PBE predicts that TiTa3NbC5 in R3m, #160 ((10-10) biaxial strain, ε = +0.75%) has a c-axis lattice parameter of 38.79 Å, a volumetric mass density of 11.07 g/cc, a mean distance to the closest neighbouring atom of 2.221 Å, a minimum first-shell coordination distance d_min of C of 2.194 Å, a longest C–X distance (X = first-shell neighbor) of 2.259 Å and a strain component in the direction normal to (10-10) of -0.456 %.
PBE predicts that a sheet of TiSnSe4 (+1.2% biaxial strain in its plane) has a mean distance to the closest neighbouring atom of 2.623 Å, a vertical height h between the lowest and highest atoms of 3.122 Å, a minimum first-shell coordination distance d_min of Sn of 2.729 Å and a longest Sn–X distance (X = first-shell neighbor) of 2.787 Å.
PBE predicts that TiTaCSi in R3m, #160 has a cell length a of 3.078 Å, a c-axis lattice parameter of 19.96 Å, a volumetric mass density of 8.184 g/cc and a mean distance to the closest neighbouring atom of 2.291 Å.
MACE-MPA-0 (machine-learned potential) predicts that HfSc3N4 in Pm-3m has an average volume per atom of 11.4 A^3/atom.
rigid-ion Morse (force field) gives ordered Zn2Sn0.5Si0.5O4 in I-4, #82 ((110) biaxial strain, ε = -0.5%) an average volume per atom of 12.3 A^3/atom.
LDA gives LaB6 in Pm-3m, #221 (under an applied pressure of 4 GPa) a calculated bandgap energy of 0.00 eV.
LAK predicts that Mo2NbN3 in P-6 has an average volume per atom of 11.4 A^3/atom.
PBE gives ordered PbS0.5Se0.5 in P2_1/m, #11 (remark: doubtful) an electron band mass of 0.14 m0.
PBEsol gives PbSe2O5 in P21/c (-1.5% uniaxial strain along [010]) a directionally averaged hole effective mass (harmonic mean) of 1.470 m0, a strain energy E_s of 1.014 meV atom⁻¹ and an axial stress under uniaxial loading (tensile positive) of -1.165 GPa.
PET-OMat-S (machine-learned potential) gives CuZn7C2 in P4/mmm, #123 a formation energy of 0.54 eV/atom.
PBE predicts that InCu7O4 in P2/m (+3% uniaxial strain along [001], other dimensions held) has an electron band mass of 0.21 m0.
PET-OMAD-S (machine-learned potential) predicts that MgZn4O5 in R3m (-0.75% biaxial strain in the (0001) plane) has an average volume per atom of 11.7 A^3/atom.